DFT results

Ba3GeO (Pnma), (001) surface, 14.9 Å film by HISS → ionization potential (IP) 1.75 eV
monoclinic Zn2Ba3P4 (No. 12), (010)-oriented surface, slab thickness = 4.3 Å by DFT-HSE06 → ionization potential (IP) 2.58 eV
tetragonal GaNaO2 (No. 122), (110)-oriented surface, slab thickness = 5.5 Å by DFT-HSE06 → ionization potential (IP) 6.48 eV
Si2Se, substitutional Bi impurity at the Se site in a sheet, 1 of 16 replaced by DFT-HSE06 (remark: doubtful) → ionization potential (IP) 5.06 eV
Rb2Co2NiS4 (Fmmm), (110) surface, 4.9 Å film by DFT-HSE06 → ionization potential (IP) 3.31 eV
monoclinic ordered HfS1.5Se0.5 (No. 6), two-dimensional crystal, 2 layers thick by optB88-vdW (remark: doubtful) → ionization potential (IP) 6.24 eV
Sn2HfS3Se3, two-dimensional crystal by DFT (LDA) → ionization potential (IP) 6.23 eV
tetragonal Pb2AcNaS4 (No. 139), (100)-oriented surface, slab thickness = 14.8 Å by DFT-HSE06 → ionization potential (IP) 4.60 eV
hexagonal GaVO3 (No. 194), (10-10)-oriented surface, slab thickness = 5.5 Å by DFT-HSE06 → ionization potential (IP) 6.17 eV
CuIrS2 (R-3m), (11-20) surface, 7.1 Å film by HSE12s → ionization potential (IP) 5.82 eV
rhombohedral In2SrP2 (No. 166), (11-20)-oriented surface, slab thickness = 8.2 Å by r2SCAN+D3(BJ)-ATM → ionization potential (IP) 3.65 eV
monoclinic ordered Sb2SSe0.5Te1.5 (No. 8), two-dimensional crystal, 1L by PBEsol+D3(BJ) (remark: doubtful) → ionization potential (IP) 6.00 eV